PBE+D3(BJ) run on monoclinic HfZrS2Te2 (Pm), free-standing 2D crystal, 2 ML (remark: doubtful: the k-mesh, or the interpolation on it, may be too coarse) finished: mean density of states in a window of roughly ±0.2 eV centred on EF = 0.202 states/eV per atom
DFT (LDA) run on orthorhombic argentic fluoride, free-standing 2D crystal, thickness 1 layer finished: mean density of states in a window of roughly ±0.2 eV centred on EF = 0.853 states/eV per atom
PBE+D3(BJ) run on monoclinic Hf2Te3S3 (Pm), free-standing 2D crystal, thickness 1 layer finished: mean density of states in a window of roughly ±0.2 eV centred on EF = 0.160 states/eV per atom
DFT (PBE) run on tetragonal ZrTi4N5 (001) (I4/m), slab thickness = 8.7 Å finished: mean density of states in a window of roughly ±0.2 eV centred on EF = 0.477 states/eV per atom